Mg$_{23}$OsMo$_8$O$_{48}$ (R3) was studied in HSE06, where its magnetic moment equals 0.00 μB per atom.